| Compound | Space group | Case | Method | Remark | Result |
|---|---|---|---|---|---|
| α-calcium silicon nitride | - | nitrogen monovacancy, site 8c at 0.2 0.57 0.41, in the growth that favours it most | r²SCAN with HSE06 band edges | further charges may be stable | energy of formation for net charge +3 with the electron chemical potential at the VBM -3.24 eV; energy of formation for net charge +2 with the electron chemical potential at the VBM -1.81 eV; energy of formation for net charge +1 with the electron chemical potential at the VBM -0.56 eV; energy of formation for net charge 0 with the electron chemical potential at the VBM 2.94 eV; energy of formation for net charge -1 with the electron chemical potential at the VBM 6.50 eV |
| (101) Er5Au2Bi surface | I4/mcm | Er-terminated, with Er and Er beneath and, on the other side, Au-terminated, with Er beneath | r2SCAN meta-GGA | - | average surface energy 1.25 J/m^2; average isotropic surface stress (positive = tensile) 0.6 N/m |